| Formula | Symmetry | System | Theory | Remark | Result |
|---|---|---|---|---|---|
| H-covered Si(001)-2×1 | - | reaction H* + H* → H2(g) (recombinative desorption) at the two atoms of one dimer (Ge-H and Ge-H), 2.36 nm² cell | transition-state theory on rev-vdW-DF2//r2SCAN+rVV10 | r2SCAN+rVV10 missed its lab check on barriers | log10 of the rate constant in s⁻¹ at 400 °C -1.0; log10 of the rate constant in s⁻¹ at 600 °C 2.4; log10 of the rate constant in s⁻¹ at 800 °C 4.5; log10 of the rate constant in s⁻¹ at 1000 °C 6.0 |
| Br adsorbed on clean Pt(111), coverage 7.5 nm⁻² | - | surface unit cell of 0.80 nm² | r2SCAN+rVV10 | a rebuilt layer, which a real surface needn't reach; r2SCAN+rVV10's magnetism here may be an artefact | initial mean Bader charge on lifted surface Pt with 4 bonds to added Br -0.06 e; post-modification mean Bader charge, lifted surface Pt bonded to 4 added Br 0.40 e |
| amorphous In-Ga-Zn oxide (In:Ga:Zn = 2:2:1) | - | Zn atom (bonded to 5 O; 3.36 Å from the defect) at interstitial H (charge -1; as H on metal; nearest metals In at 1.7 Å, Ga at 2.5 Å, Ga at 2.6 Å, Ga at 3.3 Å and Ga at 3.3 Å) | LAK on r2SCAN geometries | such values missed their lab check; a learned potential made the glass; the structure isn't a minimum in HSE06; usually not the lowest form at this charge | nuclear quadrupole coupling constant C_Q of ⁶⁷Zn 9.1 MHz |
| elementary step CH3CH2CH3* → CH3CH2CH2* + H* on the N-terminated (10-11) surface of ε-phase TaN | - | - | RPBE//rev-vdW-DF2 | - | Ea from the adsorbed reactant 0.48 eV; apparent activation barrier, referenced to the gas-phase reactant 0.47 eV |
| amorphous InGaZnO4 | - | metal with a share of the trapped electrons at an O vacancy (charge 0) | LAK on r2SCAN geometries | such values missed their lab check, which had only other elements; a learned potential made the glass; some sites may ionize in a larger cell; some sites include a lasting rearrangement of the glass | mean magnitude of the ¹¹⁵In quadrupolar coupling constant C_Q over 50 sites where that atom is In 254 MHz; ¹¹⁵In nuclear quadrupole coupling constant C_Q (absolute value, minimum over 50 indium sites) 76 MHz; ¹¹⁵In C_Q magnitude (max. of 50 In sites) 589 MHz; 1σ dispersion in the magnitude of C_Q (e²qQ/h) for ¹¹⁵In over 50 indium sites 100 MHz; mean magnitude of the ¹¹⁵In quadrupolar coupling constant C_Q over the 12 sites coordinated by 3 O 297 MHz; mean magnitude of the ¹¹⁵In quadrupolar coupling constant C_Q over the 29 sites coordinated by 4 O 237 MHz |
| individual Pd atom on a free-standing 1H-WSe2 membrane with a single-atom W vacancy | - | at the saddle point for penetration through the sheet | r2SCAN+rVV10 | - | out-of-plane position relative to the sheet center plane 0.00 angstrom; q_Bader(Pd) 0.15 e; Hirshfeld magnetic moment of Pd 0.00 μB; total magnetic moment 0 μB; shortest Pd–Se interatomic distance 2.44 angstrom; shortest Pd–W interatomic distance 2.86 angstrom |
| wurtzite GaN with 8.33% Sc on the cation sublattice | - | (0001)-oriented film at -3% biaxial strain, single Ga44Sc4N48 special quasirandom structure | DFT-r2SCAN | not checked against measurements | ε⊥^S (static, E ⊥ c) 9.27; c-axis static dielectric constant, strain-clamped 10.64 |
| reaction AlH2* + CuCl* → AlH2Cl* + Cu* on the Al-terminated θ-CuAl2(001) surface | - | - | RPBE//rev-vdW-DF2 | this method puts whole depositions too far uphill; the surface itself rearranges | reaction energy with each species adsorbed separately 0.03 eV |
| one Ag atom on a free-standing octahedral (1T) TiS2 monolayer missing one S atom from its upper face | - | at the saddle point for penetration through the sheet | r2SCAN+rVV10 | - | deformation energy of the sheet 1.91 eV |
| 4H-CSi | - | Au atom occupying a Si lattice site, 4H polytype, hexagonal silicon site, q = -1, 2 unpaired spins, without phonon-carrier scattering, defect density 1e20 cm⁻³ | r2SCAN + T-matrix and Boltzmann transport | this method missed its lab check on dopants that give free carriers; the defect's scattering is probably a little low; leaves out scattering by the defect's spin or reorientation; the force constants are rough; sensitive to a small gap between the defect's levels | average phonon-defect scattering rate at 2 THz 190 ns⁻¹; average phonon-defect scattering rate at 3 THz 260 ns⁻¹; average phonon-defect scattering rate at 4 THz 89 ns⁻¹; average phonon-defect scattering rate at 6 THz 240 ns⁻¹; average phonon-defect scattering rate at 8 THz 160 ns⁻¹; average phonon-defect scattering rate at 12 THz 120 ns⁻¹ |
| titanium at the coincidence-lattice interface between the (0001) face of Ru and the (001) face of TiN | - | ground-state solute site, one solute per 1.01 nm² of interface, lattice-matched at 16:11 surface cells with a 4.3° twist, TiN strained by 3.1% and -0.2% | DFT-r2SCAN | an idealized interface, with no sites tried inside the TiN | r_min(Ti–N) measured from the solute 2.12 angstrom; r_min(Ti–Ru) measured from the solute 2.63 angstrom; solute-to-nearest-Ti distance for the Ti solute 2.89 angstrom; net atomic charge of the Ti solute (Bader) 1.49 e; Hirshfeld magnetic moment of the Ti solute 0.00 μB; Voronoi volume VV of solute Ti 14.1 Å3 |
| amorphous In-Ga-O with In:Ga = 1:1 | - | O atom (bonded to 2 In and 2 Ga; 3.29 Å from the defect) at interstitial H (charge +1; as a hydroxyl; nearest metals Ga at 2.5 Å, Ga at 2.7 Å, In at 2.7 Å, In at 2.7 Å and Ga at 2.8 Å) | LAK on r2SCAN geometries | such values missed their lab check; a learned potential made the glass; the sign means little, as η is near 1 | nuclear quadrupole coupling constant C_Q of ¹⁷O -2.17 MHz |
| the reaction CH3C(CH2)(CH3)N* → CH3C(CH2)CH3* + N* on Al-terminated Al3Ta(110) | - | - | harmonic transition-state theory on RPBE//rev-vdW-DF2 | - | decadic logarithm of the forward rate coefficient in s⁻¹ at 200 °C 7.5; decadic logarithm of the forward rate coefficient in s⁻¹ at 300 °C 8.6; decadic logarithm of the forward rate coefficient in s⁻¹ at 400 °C 9.4; common logarithm of the rate constant of the back reaction in s⁻¹ per site, at 300 °C and unit coverages 6.5 |
| wurtzite AlN with 8.33% Yb on the cation sublattice | - | zero stress, one Al44Yb4N48 special quasirandom structure (SQS) | DFT-PBEsol | - | c-axis longitudinal speed of sound under open-circuit conditions 9.11 km s⁻¹ |
| 2H-phase WSe2 (P63/mmc) with 1% As-for-Se substitution (dopant concentration 3.2×10²⁰ cm⁻³) | - | layered crystal in bulk form, ordered neutral dopants, lattice vectors from the r2SCAN+rVV10-relaxed undoped crystal | r2SCAN on r2SCAN+rVV10 geometries | the same calculation in HSE06 missed its lab check | relative spin-orbit correction to the hole conductivity mass (host bands held rigid, equal hole density) -13 % |
| bare Rh(111) | - | O atom (bonded to H and C, and to Rh of the surface) of intact adsorbed MeOH, coverage 1.01 per nm² | RPBE ΔSCF on r2SCAN+rVV10 geometries | - | binding energy Eb of the oxygen 1s level with respect to the Fermi energy after calibration to one experimental line 532.96 eV |
| OH-terminated amorphous HfO2 (6.7 OH nm⁻²) | - | tetrakis(dimethylamido)hafnium adsorbed on a full inhibitor layer of butanethiol (bound by BuSH + OH* → C4H9S* + H2O; 3.3 per nm²), 1.19 nm² surface unit cell | transition-state theory on optB88-vdW//r2SCAN+rVV10 | not checked against measurements; one patch of a glass that a learned potential made; with estimated vibrations | Arrhenius Ea for molecular desorption at 250 °C 1.02 eV; log10(k_des/s⁻¹) for molecular desorption at 150 °C 6.9; log10(k_des/s⁻¹) for molecular desorption at 250 °C 9.2; log10(k_des/s⁻¹) for molecular desorption at 350 °C 10.8 |
| bare Mo(110) versus amorphous SiO2 with 4.1 OH per nm² | - | initial uptake of MoO2Cl2 after the inhibitor butanoic acid (100 Pa; a layer with a one-molecule gap in each cell wherever it stays), precursor at 10 Pa | transition-state theory on r2SCAN+rVV10 (no better than guessing on published processes) | this method missed its lab check on sticking probabilities; first steps on ideal surfaces, not a film's selectivity; one patch of a glass that a learned potential made; the slab has a lower form; this approach missed its lab check on selectivity; uptake on SiO2 may be too low | log10 uptake rate on Mo(110) minus log10 uptake rate on SiO2 at 250 °C 1.4 |
| SiO2-covered Si(001) (model #3) | - | Si atom (bonded to 1 O at 1.61 Å, 1 F at 1.62 Å and 2 Si at 2.30 to 2.31 Å; bonded to the added F; 2.6 Å into the Si from the interface) at a regular Si-Si bond with added 2 F (charge 0; 0.6 Å into the Si from the interface) in a stack | PBEsol ΔSCF on HSE06 geometries | atoms' shifts narrowly missed their lab check; one small model of the interface; atoms move off their sites; the frozen core made Si's shifts 12% too large in test molecules | Si 2p core-level shift relative to the same atom in the defect-free structure 1.12 eV; initial-state component of the Si 2p CLS vs. the same atom in the defect-free cell 0.77 eV; Si 2p chemical shift due to final-state effects, relative to the same atom in the defect-free system 0.35 eV |
| clean Mo(110) single-crystal surface | - | ordered monolayer of the phosphonic acid C10H6F17O3P (R-PO(OH)2 → RPO3H* + ½ H2, R = 1H,1H,2H,2H-perfluorodecyl), molecules packed at 2.38 per nm², 1 to a cell | rev-vdW-DF2 | this kind of calculation missed its lab check; such tilts were far too large | angle between the chain axis and the surface normal 52 ° |
| h-BN-like Al0.75Sc0.25N with 8.33% B substitution on the cation sublattice, layers constrained to be planar | - | lattice-matched in plane to wurtzite (0001), biaxially strained by +1%, one SQS supercell (Al32Sc12B4N48) | r2SCAN+rVV10 | - | Bader charge of Al (average) 2.51 e; Bader charge of B (average) 2.26 e; Bader charge of Sc (average) 1.87 e; Bader charge of N (average) -2.33 e |
| bare TiN(100) | - | WF6 adsorbed on a full inhibitor layer of aniline (bound by aniline → C6H6N* + ½ H2; 4.5 per nm²), less one molecule per cell,, 1.78 nm² cell, gas at 10 Pa | transition-state theory on optB88-vdW//r2SCAN+rVV10 | not checked against measurements; it binds more strongly between the inhibitors; the adsorbed precursor is ionized, so this holds only at about one per cell; with estimated vibrations | log10(equilibrium coverage) of the molecularly adsorbed species at 400 °C, as a fraction of sites and with reactions neglected -6.4 |
| monoclinic O2Zr | P21/c | Sn atom occupying a Zr lattice site, charge -2, atom: O with 2 Zr at 1.99 to 2.10 Å and 1 Sn at 2.17 Å, 2.2 Å from the defect | PBEsol ΔSCF on r2SCAN geometries | such values missed their lab check | ΔEB(O 1s) relative to the same site in the perfect lattice -0.67 eV; O 1s core-level shift with respect to the site-averaged pristine bulk value -0.89 eV |
| Br–Si bond cleavage in adsorbed SiBr, leaving Br* and Si*, on tetragonal MoSi2(112) with Si termination | - | - | harmonic transition-state theory on r2SCAN+rVV10//rev-vdW-DF2 | the same calculation in rev-vdW-DF2 missed its lab check on barriers | common logarithm of the rate constant of the back reaction in s⁻¹ per site, at 300 °C and unit coverages 4.6 |
| layered hexagonal (held flat) AlN | - | clamped to the wurtzite phase's (0001) plane at -1% biaxial strain | HSE06 on r2SCAN+rVV10 geometries | not checked against measurements | VBM relative to the wurtzite film's VBM (anion-aligned) 1.64 eV; conduction-band minimum (CBM) position vs. that of the WZ film, with energies lined up at the anions 0.87 eV |
| C11b CuHf2 | - | structure optimized with r2SCAN | DFT-r2SCAN | - | resistivity–mean free path product for transport along a, constant-λ approximation 15.9 ×10⁻¹⁶ Ω m²; (ρ₀λ)_c, constant mean free path 26.2 ×10⁻¹⁶ Ω m²; ρλ product (constant mean free path, from the direction-averaged conductivity) 18.3 ×10⁻¹⁶ Ω m² |
| (42-63) twin boundary in A3 Ru | - | - | DFT-PBEsol | the same calculation in r2SCAN missed its lab check | γGB 2.238 J m⁻² |
| otherwise H-covered Si(110) | - | band of the umbrella of CH3 bonded to Si (one mode per cell) at the reacting site after the step SiH3CH3(g) → SiH2CH3* + H* (at two bonded surface atoms (bare Si and bare Si)), 1.3 nm² cell | r2SCAN+rVV10 | not checked against measurements; this method's intensities are noisy on Si and Ge, and weak ones by twofold or more; the product may have lower forms | infrared band strength per cell for out-of-plane polarisation 3.6 km/mol |
| methylated amorphous SiO2 as a model for SiOCH, with 2.8 Si–CH3 nm⁻² and 1.4 OH nm⁻² | - | reaction O-H* + Ti(NMe2)4 → O-Ti(NMe2)3* + HNMe2 (Ti(NMe2)4 = tetrakis(dimethylamido)titanium), 1.45 nm² surface unit cell | r2SCAN+rVV10 | not checked against measurements; one patch of a glass that a learned potential made; the slab may have a lower form | ΔE_rxn (separated reactants → adsorbed products) -1.83 eV; energy of the separated products relative to the separated reactants -1.40 eV; byproduct desorption energy, E_des 0.43 eV |
| In2O3 (cubic, Ia-3) with 6.25% Lu occupancy of the In sublattice (1.9×10²¹ cm⁻³) | - | charge-neutral periodic doping, site bonded to 6 oxygen atoms, cell fixed to the undoped r2SCAN lattice, dopant site symmetry 2, no spin-orbit interaction | DFT-r2SCAN | the same calculation in HSE06 missed its lab check; another form is close in energy, and other methods may prefer it | calculated ΔEg on doping (host-like band edges) 0.197 eV |
| Ce-doped t-Hf0.5Zr0.5O2 (P42/nmc, 6.25% Ce on cation sites) | - | in-plane lattice fixed to the polar phase's (111) plane at +2% biaxial strain, most stable orientation of this phase, one Hf15Zr15Ce2O64 special quasirandom structure | r2SCAN+rVV10 | the tetragonal cell is distorted, and is tetragonal only on average | average effective coordination number of Ce 7.2; average length of bonds to Ce 2.291 angstrom; average effective coordination number of Hf 6.4; average length of bonds to Hf 2.129 angstrom; average effective coordination number of Zr 6.3; average length of bonds to Zr 2.140 angstrom |
| gas-phase reaction [Mg(OSiMe3)2]2 → 2 Mg(OSiMe3)2 | - | - | ωB97M-V//PBE0-D3(BJ) | not checked against measurements | dissociation enthalpy at 298 K 273.1 kJ/mol; ΔG_rxn at 298 K and 1 bar 210 kJ/mol; ΔG_rxn at 500 K and 1 bar 164 kJ/mol; ΔG_rxn at 700 K and 1 bar 119 kJ/mol |